Calculated properties

the product complex of the gas-phase ligand exchange MoH2(EtCp)2 + SiH2Cl2 → MoH(EtCp)2Cl + SiH3Cl, singlet by ωB97X-D3(BJ) => Mo-H internuclear distance for the bond broken in going from reactants to products 3.72 Å, Mayer bond order of the Mo–H bond broken in the reaction 0.00, Si-Cl internuclear distance for the bond broken in going from reactants to products 2.96 Å, Mayer bond order of the Si–Cl bond broken in the reaction 0.17, separation of the molybdenum and chlorine atoms between which the reaction forms a bond 2.47 Å, Mayer bond order of the Mo–Cl bond formed in the reaction 0.73